Computed values

optB86b-vdW gives Y₂N [R3̄m, no. 166] a density of 5.16 g/cm³, an energy above competing phases of 63 meV/atom and a states at Fermi level of 0.70 per eV per atom.
Measurements on Zr3N4 (cubic Th3P4 type, I-43d) find a band gap of 1.6 eV (direct; spectroscopy combined with theory, soft X-ray spectroscopy). Measurements on Zr3N4 (phase not stated) find a density of 5.9 g/cm³. HSE06 gives Zr₃N₄ [R3̄m, no. 166] a calculated least direct gap of 2.33 eV, a density of 5.69 g/cm³ and an energy above competing phases of 78 meV/atom.
r2SCAN+rVV10 predicts that MgCdSb₂ [P2₁/c, no. 14] has a net magnetic moment of 0.00 μB per atom.
r2SCAN+rVV10 gives Rb₂Mn₃Te₄ [Ibam, no. 72] a bulk modulus of 22 GPa.